First-principles data

Task: estimate the HSE06 result for a C interstitial paired with the H interstitial in 4H-SiC (ground-state configuration in each charge state) (remark: not checked against measurements).
Answer: (+/0) defect level above the top of the valence band 1.30 eV, pressure coefficient of the (+1/0) transition level relative to the valence band maximum 7 meV/GPa and pressure coefficient of EC − ε(+1/0) -4 meV/GPa

Task: estimate the HSE06 result for W substituting for S beside an empty S site in the other S sublayer of an unsupported 2H-WS₂ monolayer (remark: such values missed their lab check).
Answer: (0/−) defect level above the top of the valence band 2.03 eV, (0/−) defect level below the bottom of the conduction band 0.33 eV and (0/-1) charge transition level relative to the vacuum level -4.08 eV